Ba2WO5 (Pnma), +0.5% biaxial strain in the (001) plane | PET-OMAD-S (machine-learned potential) | strain energy Es: 0.323 meV atom⁻¹ | ⟨σ∥⟩ (tension positive): 0.698 GPa
LiCd₂InSe₄ (I4̄2m, no. 121), under biaxial strain of +1.5% in the (001) plane | DFT (PBEsol) | computed energy gap: 1.06 eV
Zr₂AuGa₃ (R3̄m, no. 166), +2.4% (112̄0) biaxial strain, out-of-plane dimension fixed | hybrid DFT (HSE06) | electronic DOS in a window of about ±0.2 eV centered on the Fermi energy: 0.343 states/eV per atom
HgZn7S6Se2 (P3m1) | hybrid DFT (HSE06) | computed energy gap: 2.04 eV
Nb2V3Mo (R-3m) | DFT (r2SCAN) | V/N: 15.6 Å³/atom
ordered GaI₀.₅Br₀.₅ (C2/m, no. 12), -2.4% (001) biaxial strain, out-of-plane dimension fixed | HSE06+D3 | computed lowest direct bandgap: 1.537 eV | strain energy Es: 8.449 meV atom⁻¹ | ⟨σ∥⟩ (tension positive): -1.466 GPa
CuHg2GaTe4 (I-42m) | TM (remark: doubtful: it includes the strain energy of another functional's geometry) | enthalpy of formation: -0.11 eV/atom
SnGeTe₃ (P3̄1m, no. 162) | r²SCAN+rVV10 | electronic DOS in a window of about ±0.2 eV centered on the Fermi energy: 0.369 states/eV per atom | shear modulus (VRH average): 11.18 GPa | VRH-averaged elastic modulus E: 29.45 GPa | elastic stiffness c11: 58.50 GPa | elastic stiffness c12: 24.44 GPa | elastic stiffness c13: 16.50 GPa